Calculated properties

When a nanosheet of ScBiSb2Se6 is calculated with r²SCAN, the electron effective mass is 0.23 m_e. When tetragonal ordered Ba0.5Ca0.5TiO3 [P4/mmm, tetragonal] (+5.4% shear strain between [110] and [001]) is calculated with r²SCAN+D3(BJ)-ATM, the electron effective mass is 0.61 m_e. When GaAlP2 [P3m1] is calculated with GGA-PBEsol (remark: doubtful), the electron effective mass is 0.33 m_e. When Ag2TaNbO6 [R-3] (-1% uniaxial strain along [0001]) is calculated with GGA-PBEsol, the electron effective mass is 0.45 m_e. We ran GGA-PBEsol on monoclinic ScInSi2O7 [C2, monoclinic] (+2.25% shear strain between [010] and [001]) and found that its electron effective mass is 0.52 m_e. We ran GGA-PBEsol on monoclinic ordered Ge0.375Si0.625 [Cm, monoclinic] (-0.75% uniaxial strain along [100]) (remark: doubtful) and found that its electron effective mass is 0.26 m_e. We ran GLLB-SC on trigonal Ti2Si3C5 [P3m1, trigonal] and found that its electron effective mass is 0.81 m_e. We ran LDA on a nanosheet of ordered Sb2Se1.5Te1.5 (-1.5% biaxial strain in its plane) and found that its electron effective mass is 0.12 m_e.